Computed values

β-Si3N4(0001) bearing 6.0 NH2/nm² and 6.0 NH/nm², then modified with 1.3 added HF/nm², recoil ejection of NH3 from the surface, kick along the outward normal to the group NH3 as a whole, which has no covalent bonds to the surface and whose N lies 0.64 Å below the highest atom, 1.50 nm² cell at 0 K
functional: r2SCAN molecular dynamics
remark: not checked against measurements
estimated kinetic energy of outward center-of-mass motion of escaped NH3 for a recoil of 0.5454 eV: 0.11 eV
estimated kinetic energy of outward center-of-mass motion of escaped NH3 for a recoil of 0.909 eV: 0.48 eV